{"compound": "ordered LaSe₁.₇₅S₀.₂₅", "space_group": "P1", "method": "r²SCANh", "remark": "doubtful: it includes the strain energy of another functional's geometry", "ΔH_mix relative to LaSe₂ (P21/c) and LaS₂ (P21/c) [meV atom⁻¹]": 0.749}